Simulation summary

r2SCAN+rVV10 gives trigonal boron bismuthide (space group P-3m1) a formation energy from the elements of 0.07 eV atom⁻¹.
r2SCAN+rVV10 gives tetragonal Fe5AsN4 (space group I-4m2) a formation energy from the elements of -0.10 eV atom⁻¹.